PET-OMat-S (machine-learned potential) run on CrRuIrGa(110) (F-43m), 8.4 Å thick (remark: not the ground state) finished: surface energy = 2.18 J/m2
rMS-RPBEl run on MgHf₂Ni₄Al(11-20) (P-3m1), 10.3 Å thick (remark: doubtful: it includes the strain energy of another functional's geometry) finished: surface energy = 1.85 J/m2
AM05 run on LaFeGe3 (I4mm), (100) surface, 8.6 Å film (remark: doubtful: it includes the strain energy of another functional's geometry) finished: surface energy = 1.25 J/m2
PET-MAD-S 1.6 (machine-learned potential) run on Sc₂NS(11-20) (P6₃/mmc), 5.0 Å thick finished: surface energy = 1.77 J/m2
r2SCAN run on Sc₆PdSi₂(10-10) (P-62m), 12.6 Å thick finished: surface energy = 1.22 J/m2
PBEsol run on BaCaAu₂As₂(11-20) (P-3m1), 4.5 Å thick finished: surface energy = 0.85 J/m2
PBEsol run on Fe₃Co₂(101) (P4/mmm), 11.0 Å thick finished: surface energy = 3.07 J/m2
r2SCAN run on NaLiZnO₂(100) (C2/m), 15.8 Å thick finished: surface energy = 0.55 J/m2
PBEsol run on VMoP₂(10-10) (P-3m1), 10.9 Å thick finished: surface energy = 1.93 J/m2
EAM (force field) run on AuAg₈(110) (I4/mmm), 18.2 Å thick finished: surface energy = 0.91 J/m2
r2SCAN run on RhIn₂(110) (Fm-3m), 11.1 Å thick finished: surface energy = 1.02 J/m2
MACE-MPA-0 (machine-learned potential) run on Y₄Ga₂O(100) (I4/mmm), 4.5 Å thick (remark: doubtful: the cells may differ in a second way, such as a distortion that only some of them made, so their differences needn't come from the stated change) finished: surface energy = 0.86 J/m2
r2SCAN run on Ag₄Zn₅(100) (I4/mmm), 12.4 Å thick finished: surface energy = 1.07 J/m2
LDA run on BaSr₂Pd₂(100) (Cmc2₁), 6.7 Å thick (remark: doubtful: it includes the strain energy of another functional's geometry) finished: surface energy = 0.86 J/m2
r2SCAN run on Sc3Pt2In (P4/mmm), (101) surface, 12.6 Å film finished: surface energy = 1.51 J/m2
HSE06 run on SrPd₂Au₄(100) (I4/mmm), 10.4 Å thick (remark: doubtful: it includes the strain energy of another functional's geometry) finished: surface energy = 0.90 J/m2
PBEsol run on NbSn(001) (Cmcm), 4.4 Å thick finished: surface energy = 1.74 J/m2
HSE06 run on GaPbIO₆(11-20) (P312), 5.2 Å thick finished: surface energy = 0.77 J/m2
PBEsol+SOC run on Ir4Co (I4/m), (110) surface, 8.4 Å film finished: surface energy = 3.43 J/m2
BEEF-vdW run on CaLa₂Ir(11-20) (R-3m), 6.2 Å thick (remark: doubtful: it includes the strain energy of another functional's geometry) finished: surface energy = 0.79 J/m2
PBEsol+U run on Ca₅ZnO₆(010) (C2/m), 14.9 Å thick (remark: doubtful: it includes the strain energy of another functional's geometry) finished: surface energy = 1.41 J/m2
optB86b-vdW run on NbCu₂(101) (I4/mmm), 10.5 Å thick (remark: doubtful: it includes the strain energy of another functional's geometry) finished: surface energy = 2.24 J/m2
PBEsol run on Ni7Si3 (C2/m), (100) surface, 6.0 Å film finished: surface energy = 2.22 J/m2
r2SCAN+D3(BJ)-ATM run on Hf₅MoRu₄(110) (P4/mmm), 6.8 Å thick (remark: doubtful: it includes the strain energy of another functional's geometry) finished: surface energy = 2.79 J/m2
PBEsol run on PtGaS (P21), (100) surface, 11.0 Å film finished: surface energy = 0.66 J/m2
HSEsol run on Zr3Ta2C5 (C2/m), (100) surface, 4.7 Å film (remark: doubtful: it includes the strain energy of another functional's geometry) finished: surface energy = 4.78 J/m2
PBEsol run on Y3CuO6 (P-1), (110) surface, 11.5 Å film finished: surface energy = 1.10 J/m2
optB88-vdW run on SrIrBN(100) (P4/nmm), 9.4 Å thick (remark: doubtful: it includes the strain energy of another functional's geometry) finished: surface energy = 1.83 J/m2
r2SCAN+rVV10 run on RbTiSe₂(001) (C2/c), 8.3 Å thick (remark: doubtful: it includes the strain energy of another functional's geometry) finished: surface energy = 0.69 J/m2
HISS run on C40 titanium disilicide(11-20) (P6₂22), 6.2 Å thick (remark: doubtful: it includes the strain energy of another functional's geometry) finished: surface energy = 2.03 J/m2
PBEsol+SOC run on Fe2PdNi2 (P4/mbm), (100) surface, 6.7 Å film finished: surface energy = 2.23 J/m2
r2SCAN run on YMoO₃(001) (Pnma), 10.4 Å thick (remark: not the ground state) finished: surface energy = 1.57 J/m2